First-principles data

According to ωB97M-V/C-PCM//B3LYP-D4, the aqueous cleavage of the Si-Ge bond of SiH(GeH3)2-GeH3 (a cluster model of SiGe) by water (helped by H3PO4) (3 further explicit waters, etchant at 1 mol/L, direct path with no adduct) (remark: this method missed its lab check; the change with temperature is unreliable; ωB97M-V's barriers for Ge and SiGe are far above those from measured etch rates) has a log10 of the Eyring rate per bond in s⁻¹ (80 °C, 1 mol/L of etchant) of -9.4 and a log10 of the Eyring rate per bond in s⁻¹ (160 °C, 1 mol/L of etchant) of -7.1. At the LC-ωPBE-D3(BJ)/SMD//B3LYP-D4 level, aqueous-phase scission of the aluminum–arsenic bond in Al(OH)2(H2O)-AsH2 (a molecular model for AlAs) by HF (microsolvated by 3 extra waters, 1 mol/L etchant, metal binds the entering ligand first) (remark: this method missed its lab check; the change with temperature is unreliable; the metal has fewer neighbors than in many solids, so may react far more easily than its film; the metal may hold too few waters; ωB97M-V's barriers on metals are below measured ones) shows a log10 of the Eyring rate per bond in s⁻¹ (80 °C, 1 mol/L of etchant) of 6.1. At the r2SCAN-D4/SMD//B3LYP-D4 level, the aqueous oxidation of the Si-H bond of SiH2(GeH3)-H (a cluster model of SiGe) by H2O2 with F⁻ (3 further explicit waters, etchant at 1 mol/L, its parts already together, multistep oxidation) (remark: this method missed its lab check; the change with temperature is unreliable) shows a log10 of the Eyring rate per bond in s⁻¹ (80 °C, 1 mol/L of preassociated etchant) of 0.0. At the ωB97M-V/C-PCM//B3LYP-D4 level, the aqueous cleavage of the Si-O bond of SiF3-OSi(OH)3 (a cluster model of SiO2) by F⁻ (2 further explicit waters, etchant at 1 mol/L, associative path) (remark: this method missed its lab check; the change with temperature is unreliable) shows a log10 of the Eyring rate per bond in s⁻¹ (80 °C, 1 mol/L of etchant) of 5.3. At the r2SCAN-D4/SMD//B3LYP-D4 level, SiH3-SiH3 + H2O in water, Si-Si bond cleavage (cluster model of silicon) (pure water, 2 explicit water molecules added, direct reaction, no adduct formed) (remark: this method missed its lab check; the change with temperature is unreliable) shows a log10 of the Eyring rate per bond in s⁻¹ (80 °C, in pure water) of -8.8 and a log10 of the Eyring rate per bond in s⁻¹ (160 °C, in pure water) of -6.2. According to LC-ωPBE-D3(BJ)/SMD//B3LYP-D4, the aqueous cleavage of the Si-Ge bond of SiH-Ge at a corner of a ten-atom cage cut from silicon and capped with H, as on a (111) face, with Si elsewhere (a cluster model of SiGe) by F⁻ (with 3 extra explicit water molecules and 1 M etchant, via an associative route) (remark: this method missed its lab check; the change with temperature is unreliable; ωB97M-V's barriers for Ge and SiGe are far above those from measured etch rates) has a log10 of the Eyring rate per bond in s⁻¹ (80 °C, 1 mol/L of etchant) of -5.6. At the ωB97M-V/SMD//B3LYP-D4 level, the aqueous oxidation of the Ge-Ge bond of GeH3-GeH3 (a cluster model of germanium) by peracetic acid (+3 explicit H2O, 1 M etchant, 1-step oxidation) (remark: this method missed its lab check; B3LYP-D4 and ωB97M-V disagree, so the saddle may be misplaced; probably too high, as this functional overestimates saddles with a long O-O bond; ωB97M-V's barriers for Ge and SiGe are far above those from measured etch rates) shows a log10 of the Eyring rate per bond in s⁻¹ (25 °C, 1 mol/L of etchant) of -14.1 and a log10 of the second-order Eyring rate constant per bond in L mol⁻¹ s⁻¹ (25 °C, dilute limit) of -14.1. According to ωB97M-V/C-PCM//B3LYP-D4, the aqueous cleavage of the Ge-Ge bond of GeH3-GeH3 (a cluster model of germanium) by NH2O⁻ (3 additional explicit water molecules, 1 M etchant, direct pathway without adduct formation) (remark: this method missed its lab check; the change with temperature is unreliable; ωB97M-V's barriers for Ge and SiGe are far above those from measured etch rates) has a log10 of the Eyring rate per bond in s⁻¹ (80 °C, 1 mol/L of etchant) of -3.1.